1. intermetallic NiAuSn$_{8}$ (space group C222), (010) surface plane, d$_{slab}$ = 5.8 Å: LDA work function 4.34 eV